Calculated properties

| crystal | case | theory | remark | 300 K lattice thermal conductivity with phonon MFPs boundary-limited to 20 nm [W/m-K] | 300 K lattice thermal conductivity with phonon MFPs boundary-limited to 100 nm [W/m-K] | 300 K lattice thermal conductivity with phonon MFPs boundary-limited to 1000 nm [W/m-K] |
|---|---|---|---|---|---|---|
| diamond (carbon) | interstitial Fe, net charge -2 per defect, number density 1 x 10^20/cm^3, scattering by free charge carriers excluded | HSE06 (partly with r²SCAN force constants) + T-matrix and Boltzmann transport | the same calculation in r2SCAN missed its lab check on dopants that give free carriers; from a small supercell, whose images affect the defect strongly | 53.7 | 116 | 194 |